First-principles data

[r2SCAN] PdRh₂Ru (#166), 99Ru Mössbauer spectrum: Ru isomer shift δ (vs. Ru metal) = 0.00 mm/s, electric quadrupole interaction parameter eQV_zz for ruthenium = 0.14 mm/s, V_zz at the Ru nucleus = 1.78 ×10²¹ V/m², η of the EFG at Ru = 0.00